NbNiTi [Fmmm, No. 69]
functional: DFT (r2SCAN)
L* value: 82
CIELAB red-green coordinate a*: 2
b*: 5
CIELAB chroma C*: 5

Ag3Ce2LiS6 [C2/m, No. 12]
functional: r2SCAN shifted to the HSE06 gap
calculated onset energy in excess of the band gap Eg: 0.12 eV
absorption threshold for vertical transitions at α = 10 μm⁻¹: 1.58 eV
coefficient of direct absorption for 589 nm light: 30 per μm
limiting efficiency of a 0.5-micrometre-thick solar cell based on the direct absorption spectrum: 30.2 %

C12H8Br2CoN4 [P-1, No. 2]
functional: r2SCAN+rVV10
cell volume per atom: 12.2 Å³/atom

Au6Pd2Pt [C2/m, No. 12]
functional: DFT (r2SCAN)
volume-normalized absorption cross section of a small nanosphere in water (400–700 nm): 21 μm²/μm³
volume-normalized absorption cross section of a small nanosphere in water (700–1350 nm): 4.7 μm²/μm³

BaRh2Sn2 [I4/mmm]
functional: hybrid DFT (HSE06)
calculated Eg: 0.00 eV

GeTe3Ti [Pnma, No. 62]
functional: r2SCAN+rVV10
mean energy of the filled tellurium 5s states measured from the Fermi level: -11.44 eV
occupation n_5p per Te atom: 4.3
mean energy of the filled tellurium 5p states measured from the Fermi level: -3.00 eV

F4KSm [Pnma, No. 62]
functional: DFT (r2SCAN)
n-type DOS effective mass: 0.71 m_0
CB effective density of states at 300 K: 1.5e+19 per cm³
energy difference between the first and second conduction bands: 0.02 eV
effective mass of holes: 18 m_0
hole density-of-states effective mass: 23 m_0
effective density of states in the valence band at 300 K: 2.8e+21 per cm³

CsO7P2Ti [P21/c, No. 14]
functional: r2SCAN+U shifted to the HSE06 gap
refractive index at 589 nm in a direction 13° from the a axis: 1.66
index of refraction along b at a wavelength of 589 nm: 1.67
n(589 nm) at 28° from c: 1.71

C2LiO2 [C2/m, No. 12]
functional: DFT (r2SCAN)
compression modulus: 44 GPa

Na3Li2UO6 [C2/m]
functional: DFT (r2SCAN)
magnetization: 0.085 T
spin polarization P at the Fermi energy: -98 %

C12H14N2OS [P-1]
functional: hybrid DFT (HSE06)
calculated Eg: 4.15 eV

Ni6PdPt5 [Immm, No. 71]
functional: DFT (r2SCAN)
minimum nickel–platinum bond distance d_min: 2.61 Å
minimum nickel–palladium bond distance d_min: 2.62 Å